DFT results

r2SCAN meta-GGA predicts that Ag3Cu5 (space group Cmmm, #65) has an electronic DOS in a window of about ±0.4 eV centered on the Fermi energy of 0.264 states/eV per atom.